At the r2SCAN+rVV10 level, I4/mmm Sm2O2Te(103) on P-4m2 InGaSb2(112) [zincblende (110)] shows a work of interfacial separation of 0.67 J/m², a shortest interfacial contact distance of 1.93 angstrom and an interface dipole of -0.95 eV.

At the r2SCAN+rVV10 level, Ti5Si3(10-10) (P63/mcm) with a RuAl(110) (Pm-3m) overlayer shows a work of interfacial separation of 4.99 J/m², a shortest interfacial contact distance of 2.30 angstrom and a work function of the film minus that of the substrate of 0.19 eV.

At the r2SCAN+rVV10 level, Be(0001) (P63/mmc) with a MoB2(10-14) (R-3m) overlayer shows a work of interfacial separation of 3.26 J/m², a shortest interfacial contact distance of 1.94 angstrom and a work function of the film minus that of the substrate of -0.66 eV.

According to r2SCAN+rVV10, Mg(0001) on TiSi(110) (FeB structure) has a work of separation (WoS) of 1.60 J/m², a Wad (capped at 2γ_metal) of 1.33 J/m², a contact angle θ of 0 deg and an interface distance d_int of 1.88 angstrom.